compound  system  functional  remark  O 1s core-level shift (CLS) from the mean O binding energy in the pristine film [eV]
amorphous In-Zn oxide (In:Zn = 1:5)  O atom (neighbours Zn at 1.98 Å (which has 4 O), Zn at 1.98 Å (4 O), In at 2.18 Å (6 O), In at 2.18 Å (6 O)), defect-free, quenched sample 3  LAK ΔSCF on r2SCAN geometries  not checked against measurements; a learned potential made the glass  0.03